With DFT-PBEsol, we obtain for polar orthorhombic (Pca21) HfO2 with Mg on 3.12% of the cation sites and compensating vacancies on 1.56% of the O sites ((001) film at -3% biaxial strain, one quasi-random Hf31MgO63 cell, uniform polarization reversal with oxygen crossing the cation planes, through Pbcm) (remark: not checked against measurements) a ferroelectric switching barrier of 112.4 meV per formula unit, an energy of the switched state relative to the initial state, with the dopant sites unchanged of -0.1 meV per formula unit and a P$_{sp}$ (half the switching charge along c) of 65.3 μC cm⁻². With r2SCAN+rVV10, we obtain for a free-standing (101) film of 8 cation layers cut from polar orthorhombic (Pca21) Hf0.5Zr0.5O2 (polar axis c, Hf and Zr in alternate planes, with 2 H2O taken up on each face per 37 Å² cell) (remark: not checked against measurements) a total energy of the corresponding bulk phase relative to the bulk m-phase (P21/c) of 38.7 meV per cation.